First-principles data

crystal	system	functional	remark	0 K thermochemical threshold energy [eV]
loss of Cl⁻ from IrH2Cl2 on gas-phase electron attachment to leave neutral IrH2Cl	-	PBE0-D3(BJ)//ωB97X-D3(BJ)	not checked against measurements	0.00
gas-phase dissociative electron attachment e⁻ + SiMe2F2 → SiMeF2 + CH3⁻	-	ωB97M-V//ωB97X-D3(BJ)	not checked against measurements	4.20
EI fragmentation MoCl(NH2) + e⁻ → [NH2]⁺ + MoCl + 2e⁻ (gas phase)	-	PBE0-D3(BJ)//ωB97X-D3(BJ)	not checked against measurements	14.40
gas-phase dissociative electron attachment e⁻ + Zn(allyl)Me → Zn(allyl) + CH3⁻	-	r²SCAN-D4//ωB97X-D3(BJ)	not checked against measurements	2.92
the gas-phase dissociative electron attachment e⁻ + CH2FO → HCOF⁻ + H	parent molecule: fluoromethoxy radical	CCSD(T)//ωB97X-D3(BJ)	not checked against measurements	1.03
the gas-phase dissociative ionization e⁻ + MoO2H → MoO2⁺ + H + 2 e⁻	-	ωB97M-V//ωB97X-D3(BJ)	not checked against measurements	11.66
B–O bond cleavage on electron attachment to gas-phase BO giving O⁻ and neutral B	-	B2GP-PLYP-D3(BJ)//ωB97X-D3(BJ)	not checked against measurements	6.94
the gas-phase dissociative ionization e⁻ + CHF2I → CHFI⁺ + F + 2 e⁻	-	PBE0-D3(BJ)//ωB97X-D3(BJ)	-	13.01
Br atom elimination from PtBr(CO)2 upon gas-phase electron capture to leave the Pt(CO)2⁻ anion	-	B2GP-PLYP-D3(BJ)//ωB97X-D3(BJ)	not checked against measurements	0.63
gas-phase ion-pair formation e⁻ + MeSO3H → CH2SO2OH⁺ (as loosely held pieces) + H⁻ + e⁻	parent molecule: methanesulfonic acid	CCSD(T)//ωB97X-D3(BJ)	not checked against measurements; DFT may falsely share the charge between the ion's pieces	10.48
electron-impact production of S⁺ from gaseous PbS with neutral Pb and 2 free electrons in the final state	-	r²SCAN-D4//ωB97X-D3(BJ)	not checked against measurements; an atom's spin-orbit lowering may be too small	14.24
the gas-phase dissociative ionization e⁻ + SiEt(NMe2) → Si(NMe2)⁺ + C2H5 + 2 e⁻	-	PBE0-D3(BJ)//ωB97X-D3(BJ)	not checked against measurements	9.28